crystal	space group	system	experiment	theory	remark	electron band mass [m₀]
rocksalt NaCl	-	-	-	WC	-	0.39
rhombohedral ZrSn3S8	R-3m, #166	-	-	GLLB-SC	-	0.48
tetragonal LiAgGa2S4	I-42m, #121	-	-	rSCAN	doubtful: the differences between the cells may be largely numerical noise or rounding	0.25
monoclinic K2Hg3Si2S8	C2, #5	-	-	DFT (PBEsol)	-	0.44
monoclinic Tl3AsSe2S	Cm, #8	+1.6% strain along the [001] axis, no transverse cell relaxation	-	DFT (PBEsol)	-	0.33
tetragonal Pb2ZrSnO6	P4mm, #99	-	-	DFT (LDA)	-	0.35
orthorhombic Pb3HfTi2O9	Cmmm, #65	-	-	BLYP	doubtful	0.80
tetragonal NaCuHfN2	P-4m2, #115	-	-	DFT (r2SCAN)	-	0.30
w-BN	P63mc	+0.8% biaxial strain in the (11-20) plane	-	GLLB-SC	-	0.43
rhombohedral ordered AlAs0.5Sb0.5	R3m, #160	-	-	RPBE	-	0.09
orthorhombic ZrGe3O8	C222, #21	-	-	DFT (PBE)	-	0.39
orthorhombic tridymite (SiO2)	C2221	+1% uniaxial strain along [100]	SiO2 (amorphous): electron mass = 0.5 m_e (film, tunnelling effective mass, thermally grown thin oxide, Fowler-Nordheim tunnelling)	DFT (PBE)	-	0.56
tetragonal Pb2ZrTiO6	P4mm, #99	-	-	DFT (PBE)	doubtful	0.92
hexagonal InB5N6	P-62m, #189	-	-	PBE+D3(BJ)	-	1.00
Cs4HFBr2	Cmmm	-1.2% biaxial strain in the (010) plane	-	DFT (PBE)	-	0.76
PbCdSSe	Pmm2	-	-	DFT (LDA)	-	0.41